Simulation summary

compound  symmetry  case  method  remark  result
ScAu8Ag2  C2/m  -  DFT-HSE06  -  density of states within about 0.4 eV of the Fermi level 0.233 states/eV per atom
In$_2$NiCa  -  thin film exposing the (001) face, thickness of about 8 Å, with substitution of the outermost In by Cd  DFT-PBEsol  -  work function 3.9 eV
FeHf$_2$Si$_2$  C2/m, No. 12  -  rev-vdW-DF2  -  density of states within about 0.4 eV of the Fermi level 0.570 states/eV per atom
Pd$_5$Sc$_4$Y  P4/mmm, No. 123  (110)-oriented surface, 4.7-Å-thick slab  DFT-r2SCAN  -  mean distance to the nearest neighbour 2.662 Å; distance between the film's outermost nuclei 2.619 Å; shortest distance between two atoms 2.624 Å
CoTiGe  P31m, No. 157  $\mathrm{Ru_{Ge}}$ (next to 3 Co and 6 Ti), 1-in-9 replacement  DFT-r2SCAN  doubtful: the reference from which the result counts may be unsound  substitution energy 1.4 eV
Na2SnF6  P-31m  O substituting for F, 1 in 36  r2SCAN+D3(BJ)-ATM  -  net spin moment of the cell 1 μB; largest spin moment on one atom 0.872 μB
Ga$_2$In$_4$P$_3$Sb$_3$  C2, No. 5  $\mathrm{P_{In}}^{0}$ (site 2 of 2), 24-site supercell, all Δμ = 0 relative to the elemental phases  r2SCAN+SOC  doubtful: it includes the strain energy of another functional's geometry  defect formation energy 2.3 eV
InPS$_2$Se$_2$  P1, No. 1  $\mathrm{Si_{In}}$, 1-in-6 replacement  DFT-r2SCAN  -  substitution energy 1.8 eV
CaTaN2  R-3m  (11-20) surface, 9.4 Å film  rev-vdW-DF2  doubtful: it includes the strain energy of another functional's geometry  surface energy 2.1 J/m²
Ti5V3C4  Cm  neutral V vacancy (site 2 of 3), 36-atom cell, from the pure elements  MS-B86bl  doubtful: it includes the strain energy of another functional's geometry  defect formation energy 4.5 eV
ZnPS$_3$  P$\bar{1}$, No. 2  -  HISS  -  mean electron mass 0.69 electron masses
VHf4TaC6  P1  neutral V-on-Hf antisite (site 3 of 4), 36-atom cell, from the pure elements  DFT-PBEsol  -  defect formation energy 1.8 eV